[DD-PBE0 on HSE06 geometries] hexagonal La₂O₃, H interstitial neighboring La-site Si, charge +1, spin 1/2, about C1 symmetry, nucleus: Si with 4 O at 1.64 to 1.67 Å, part of the defect, 4.07 Å from the atom with the most spin (remark: this charge is never the stable one; probably depends on the cell's size; the isotropic part lacks core polarization): isotropic ²⁹Si hyperfine coupling a = -13.4 MHz, axial ²⁹Si hyperfine coupling b (A∥ = a + 2b) = -0.28 MHz
[r2SCAN] amorphous multicomponent oxide with In, Ga and Zn cations in a mole ratio of 1:4:1, O atom (bonded to 1 In and 2 Ga; to 1 In, 1 Ga and 1 Zn without the defect; 1.41 Å from the defect) at interstitial H (charge -1; as a hydroxyl; nearest metals Ga at 2.3 Å, Ga at 2.5 Å, Ga at 2.5 Å, Ga at 2.9 Å and In at 3.3 Å) (remark: such values missed their lab check; a learned potential made the glass; metals trap two of the electrons, and in HSE06 such forms are almost never as stable as charge +1; includes a lasting rearrangement of the glass): quadrupole coupling C_Q of ¹⁷O = -3.11 MHz, field-gradient asymmetry η = 0.37
[PBEsol on HSE06 geometries] tetragonal SrTiO₃ in I4/mcm, Ti-site Tc, charge -1, spin 1, about C2h symmetry, nucleus: Ti with 6 O at 1.92 to 1.99 Å, 3.9 Å from the atom with the most spin, mean of 2 alike (remark: some of the distortion may be the host's own): net spin on the atom (in its Voronoi cell) = 0.052 electrons
[r2SCAN+rVV10] (0001) surface of β-Si₃N₄ covered by 6.0 NH₂ and 6.0 NH per nm², reaction N-H* + VCl4 → N-VCl3* + HCl (first ligand exchange), 1.50 nm² surface cell (remark: other bonds change too): zero-point correction to the reaction energy (from the separated reactants to the separated products) = -0.17 eV
[r2SCAN] amorphous InZnO_x (In/Zn = 1/3), O atom (bonded to 1 In and 3 Zn; 3.40 Å from the defect) at interstitial H (charge -1; as H on metal; nearest metals In at 1.8 Å, Zn at 2.5 Å, Zn at 2.6 Å, Zn at 2.7 Å and Zn at 3.2 Å) (remark: such values missed their lab check; a learned potential made the glass; usually not the lowest form at this charge): quadrupole coupling C_Q of ¹⁷O = 2.50 MHz, field-gradient asymmetry η = 0.86
[PBEsol] alpha-cristobalite SiO₂ (101) surface carrying 4.9 × 10¹⁴ single silanols/cm², band of the twist of CH2 bonded to two C (the higher in wavenumber of 2 such; one mode per cell) at the reacting site after the step O-H* + Ir(MeCp)(chd) → O-Ir(chd)* + MeCpH (chd = 1,3-cyclohexadiene), cell area 1.6 nm² (remark: such values missed their lab check in r2SCAN+rVV10; the product may have lower forms): harmonic wavenumber = 1205 cm-1
[PBEsol] Mg adatom at a close-packed Nb(110) step (remark: the same calculation in r2SCAN+rVV10 missed its lab check on barriers): hopping barrier on the upper terrace = 0.091 eV, hopping barrier along the step's foot = 0.142 eV, barrier for descending the step by a hop, from its upper edge = 0.515 eV, Ehrlich-Schwoebel barrier by a hop (descent saddle less terrace saddle) = 0.492 eV, barrier for descending the step by exchange, from its upper edge = 1.097 eV, Ehrlich-Schwoebel barrier by exchange (descent saddle less terrace saddle) = 1.074 eV
[optB88-vdW//rev-vdW-DF2] reaction CNH2* → NH2* + C* on Al-terminated D023-ZrAl3(110) (remark: not checked against measurements): reaction energy (each species adsorbed separately) = -1.29 eV
[HSE06 on r2SCAN geometries] amorphous multicomponent oxide with In, Ga and Zn cations in a mole ratio of 4:1:1, O atom (bonded to 1 In, 2 Ga and 1 Zn; 3.85 Å from the defect) at interstitial H (charge -1; as a hydroxyl; nearest metals Zn at 2.4 Å, In at 2.6 Å, In at 2.7 Å, In at 3.0 Å and In at 3.3 Å) (remark: such values missed their lab check; a learned potential made the glass; metals trap two of the electrons, and in HSE06 such forms are almost never as stable as charge +1; includes a lasting rearrangement of the glass): quadrupole coupling C_Q of ¹⁷O = 3.38 MHz
[HSE06] amorphous In-Ga-Zn oxide (In:Ga:Zn = 1:1:2), interstitial H (charge 0; as H on metal; nearest metals Zn at 1.8 Å, Ga at 2.7 Å, Zn at 2.9 Å, In at 2.9 Å and In at 3.2 Å) (remark: not checked against measurements; a learned potential made the glass; the structure isn't a minimum in HSE06): energy relative to the mean of the two neighbouring charge states (positive if this form is never stable, counting only the hydride at -1) = 1.93 eV
[r2SCAN+rVV10//rev-vdW-DF2] Ti(N(CH3)2)2Cl2 adsorbed on Al-terminated γ-TiAl(110) precovered with 3.7 CH3CH(CH2)CH3 per nm², surface cell area 1.37 nm² (remark: the same calculation in rev-vdW-DF2 missed its lab check on clean surfaces; the surface itself rearranges; may include a further rebuilding of the surface; the slab's lower magnetic state isn't used; it binds differently on the clean surface): change in adsorption energy from the clean surface (positive if weaker) = 1.94 eV
[r2SCAN+rVV10 on rescaled rev-vdW-DF2 geometries] substitutional Rh at a top-layer Al site of the Al/Sc-terminated Al₃Sc(111) surface, Rh moves off-site on relaxation (remark: the same calculation in rev-vdW-DF2 missed its lab check on pure metals): substitution energy (Rh taken from solid Rh, Al returned to solid Al) = -0.70 eV, segregation energy (from the like site 4.9 Å deep, negative if this site is favored) = 0.23 eV
[LAK on r2SCAN geometries] silicon (space group Fd-3m) substitutionally doped with oxygen to 3.9×10²⁰ atoms/cm³ (0.781 atomic percent), neutral dopants in a periodic supercell, undoped r2SCAN lattice parameters, C2v site symmetry, without SOC (remark: not checked against measurements): shift on doping of the lowest level into which the valence band edge splits = -0.061 eV, spectral weight of the lowest level into which the valence band edge splits = 59 %, shift on doping of the second-lowest level into which the valence band edge splits = 0.020 eV, spectral weight of the second-lowest level into which the valence band edge splits = 32 %
[optB88-vdW//rev-vdW-DF2] reaction MoCp2Cl2* → MoCp2Cl* + Cl* on Mo(110) precovered with 5.7 CH3 per nm², surface cell area 1.75 nm² (remark: the same calculation in rev-vdW-DF2 missed its lab check on clean surfaces' barriers; an adsorbed state may be short-lived): activation barrier from the adsorbed reactant = 0.50 eV
[PBEsol] CuAl in C2/m, Cu monovacancy neighboring a N interstitial, vacant Cu 2a site, cell choice with β = 125° (remark: not checked against measurements; a lower pair with a displaced host atom isn't counted): formation energy relative to that of N's most stable site (extreme Cu-rich limit, where a native defect costs no energy) = 0.68 eV, formation energy relative to that of N's most stable site (extreme Al-rich limit, where a native defect costs no energy) = 0.68 eV, formation energy relative to that of N's most stable site (chemical potentials midway between their two extremes) = 0.68 eV
[r2SCAN] IrO₂ in P4₂/mnm, rutile-type structure, shear on (110) along [001], other stresses relaxed: stiffness of the softest long-wavelength acoustic wave (at 21% shear strain) = 31.3 GPa, stiffness of the softest long-wavelength acoustic wave (at 28% shear strain) = 8.0 GPa
[rev-vdW-DF2//r2SCAN+rVV10] Si0.5Ge0.5(100)-(2×1), with one H on each dimer atom, etch step (*Ge)(*Si)(*SiH)Ge(OH) + H2O(g) + H2O(g) → (*Ge)(*SiH)Ge(OH)2 + *SiH + H2O(g) (H2O breaking the Ge-Si back bond, with a second H2O as the proton's relay), at the Ge that starts bonded to O at 1.81, Si at 2.40, Si at 2.48 and Ge at 2.45 Å, whose 2.40 Å bond breaks, 1.22 nm² cell (remark: r2SCAN+rVV10 missed its lab check on barriers; one random arrangement of the alloy): activation barrier (from the adsorbed state) = 1.90 eV, transition-state energy (relative to the separated reactants) = 0.99 eV, reverse barrier (from the adsorbed products) = 1.15 eV
[r2SCAN] P42/nmc-phase Hf₀.₂₅Zr₀.₇₅O₂ whose cation sites are 6.25% La and whose O sites are 1.56% vacant, the vacancies compensating the dopant, zero pressure, one Zr₂₃Hf₇La₂O₆₃ SQS (remark: the same calculation in r2SCAN+rVV10 missed its lab check; the tetragonal cell has distorted in this method): energy relative to the polar Pca21 phase = 12.9 meV per formula unit
[PBEsol on HSE06 geometries] wurtzite GaN, Ga-site Si neighboring Ga-site Mn, charge +1, spin 2, about Cs symmetry, nucleus: N with 1 Mn at 1.94 Å and 3 Ga at 1.95 to 1.98 Å, 1.94 Å from the atom with the most spin: isotropic ¹⁴N hyperfine coupling a = -0.94 MHz, axial ¹⁴N hyperfine coupling b (A∥ = a + 2b) = -0.87 MHz, quadrupole coupling eQVzz/h of ¹⁴N = 0.65 MHz, net spin on the atom (in its Voronoi cell) = 0.022 electrons
[DD-PBE0 on HSE06 geometries] monoclinic HfO₂ in P2₁/c, Hf-site vanadium, charge -1, spin 1, about C1 symmetry, nucleus: O with 3 Hf at 2.12 to 2.21 Å and 1 V at 2.18 Å, 2.18 Å from the atom with the most spin: isotropic ¹⁷O hyperfine coupling a = 2.12 MHz, axial ¹⁷O hyperfine coupling b (A∥ = a + 2b) = 0.98 MHz, quadrupole coupling eQVzz/h of ¹⁷O = -1.00 MHz, net spin on the atom (in its Voronoi cell) = 0.014 electrons
[harmonic transition-state theory on RPBE//rev-vdW-DF2] Rh(CH₃)(PF₃)₂* + H* → Rh(PF₃)₂* + CH₄* on Rh(100) (remark: a ligand is bound by another atom than usual; the barrier may be far too high, as the path may not begin at the reactant's lowest pose): log10 of the backward rate constant in s⁻¹ (300 °C, per site at unit coverages) = 5.7
[PBEsol] NiAl in Pm-3m, adsorbed atomic O on the (110) surface, unreconstructed, with the step along [1-11], on the vicinal (5 4 -1) surface with terraces 10.5 Å wide, one O per 9.9 Å of step, with O at the step, bonded to 1 Al of the terrace, 1 Ni of the step's edge and 1 Ni of the terrace (remark: not checked against measurements; on a coarse k-mesh; may be a saddle): energy above its best site at the step = 0.85 eV
[rev-vdW-DF2] solid Hg(SiMe3)2, molecular crystal, space group Ccce, 4 formula units per primitive cell (remark: this method missed its lab check on differences between like compounds; this functional's sublimation energies depend on the pseudopotentials): static sublimation energy (no vibrations) = 93.4 kJ/mol, sublimation enthalpy at 298 K = 89.0 kJ/mol, energy to separate the crystal into unrelaxed molecules = 94.6 kJ/mol, energy change of a free molecule on relaxing from its shape in the crystal = -1.2 kJ/mol
[r2SCAN+rVV10] bare rutile SnO2(110), etch step NF3(g) → 2 F (each on 1 Sn) + NF (on 1 O) (NF3 breaking its N-F bond), 1.29 nm² cell (remark: sensitive to the slab's thickness): change in the cell's outward dipole (with the products adsorbed, from the surface before the step) = -0.18 e Å